{"formula": "Ba3YRhO6", "sg": "R-3c, No. 167", "case": "CB electrons", "xc": "r2SCAN + spin-orbit coupling", "peak thermoelectric power factor per relaxation time at 300 K [×10¹⁰ W/(m K² s)]": 15, "peak thermoelectric power factor per relaxation time at 600 K [×10¹⁰ W/(m K² s)]": 18, "peak thermoelectric power factor per relaxation time at 900 K [×10¹⁰ W/(m K² s)]": 17}
{"formula": "ZnSiO3 (zinc metasilicate)", "sg": "Ibam, No. 72", "case": "CB electrons", "xc": "HSE06 + spin-orbit coupling", "peak thermoelectric power factor per relaxation time at 300 K [×10¹⁰ W/(m K² s)]": 2.8, "peak thermoelectric power factor per relaxation time at 600 K [×10¹⁰ W/(m K² s)]": 7.7, "peak thermoelectric power factor per relaxation time at 900 K [×10¹⁰ W/(m K² s)]": 14}